Simulation summary

[DFT-HSE06] Ge1 Pb2 Si1 [I2_12_12_1]: density of states within about 0.4 eV of the Fermi level = 0.130 states/eV per atom
[LAK] HfPd2Al [I4/mmm]: density of states within about 0.4 eV of the Fermi level = 0.508 states/eV per atom, energy relative to the Fm-3m structure = 0.38 meV/atom